Calculated properties

a dielectric-dependent hybrid with spin–orbit coupling gives NaTaO3/KSb0.75Ta0.25O3 on a (001) NaTaO3 substrate (remark: this method failed a lab check: barrier for electrons) a conduction band discontinuity ΔEc (positive if higher in KSb0.75Ta0.25O3) of -1.10 eV.

r2SCAN+rVV10 predicts that Mo0.5W0.5S2 on HfSe2 has an interlayer binding energy per unit area of 15.6 meV Å⁻², an interlayer distance d of 3.43 Å and an interfacial dipole of -0.00784 eV.

r2SCAN+rVV10 gives Al(001) on MgF2(100) (rutile structure) (remark: this method failed a lab check: a work of adhesion's change between two substrates) an ideal work of separation of 0.200 J m-2, an adhesion work (no more than twice the surface energy of the metal) of 0.200 J m-2 and an angle of contact of 146 degrees.

r2SCAN with HSE06 band edges gives a Sc3Mg gate on Al2O3 (remark: a learned potential made the glass; doubtful) a Schottky barrier height for holes of 4.96 eV.

r2SCAN+rVV10 with HSE06 band edges gives R-3m KBiS2(10-14) on P63/mmc MoTe2(0001) a valence band discontinuity ΔEv (positive if higher in KBiS2) of -0.316 eV and a conduction band discontinuity ΔEc (positive if higher in KBiS2) of 0.168 eV.

r2SCAN+rVV10 gives a bilayer with ZrNI on top of MgAl2Se4 an interlayer binding energy per unit area of 13.0 meV Å⁻², an interlayer distance d of 3.68 Å and an interfacial dipole of 0.0239 eV.

r2SCAN+rVV10 with HSE06 band edges predicts that a tetragonal Ba2ZrS4(001)/cubic ZnS(110) stack has a valence band discontinuity ΔEv (positive if higher in Ba2ZrS4) of 0.138 eV and a conduction band discontinuity ΔEc (positive if higher in Ba2ZrS4) of -1.90 eV.

r2SCAN+rVV10 with HSE06 band edges predicts that a cubic Pd(100) contact to cubic Lu2O3(110), lattice match 2 (remark: this method failed a lab check: a barrier's change between two metals on one substrate) has a Schottky barrier height for electrons of 2.95 eV and a Schottky barrier height for holes of 2.77 eV.

r2SCAN+rVV10 predicts that trigonal Mg4Nb2O9(0001) covered by cubic Cu(111) (remark: this method failed a lab check: work of separation) has an ideal work of separation of 0.777 J m-2.

r2SCAN+rVV10 gives I4/mmm Ca4Bi2O(001) on I4/mmm Sr4P2O(001) an ideal work of separation of 1.14 J m-2, a shortest interfacial contact distance of 3.04 Å and an interfacial dipole of 1.65 eV.

HSE06 with spin–orbit coupling gives InAs/Al0.25Ga0.75As0.0625Sb0.9375 on InAs(001) a conduction band discontinuity ΔEc (positive if higher in Al0.25Ga0.75As0.0625Sb0.9375) of 1.03 eV, a valence band discontinuity ΔEv (positive if higher in InAs) of -0.469 eV, a calculated band gap Eg of InAs of 0.300 eV and a calculated band gap Eg of Al0.25Ga0.75As0.0625Sb0.9375 of 0.861 eV.

r2SCAN+rVV10 with HSE06 band edges gives a monoclinic LaTaO4(001)/cubic La2Hf2O7(110) stack a valence band discontinuity ΔEv (positive if higher in LaTaO4) of 0.351 eV and a conduction band discontinuity ΔEc (positive if higher in LaTaO4) of -0.555 eV.